Calculated properties

- As1 Ga1 In2 P2 in I4mm: OFR2 density of states within about 0.2 eV of the Fermi level 0.522 states/eV per atom
- Cs2 F6 Hf1 in Fm-3m: DFT (LDA) theoretical smallest direct gap 7.240 eV
- Bi1 In1 Zn1 in Cm: PET-OMAD-S (machine-learned potential) (remark: without LO-TO splitting) highest zone-center phonon 178 cm-1
- Hg3 S5 Se3 Zn5 in P3m1: Stillinger-Weber (force field) lowest optical phonon at the zone centre (negative if imaginary) 23.21 cm⁻¹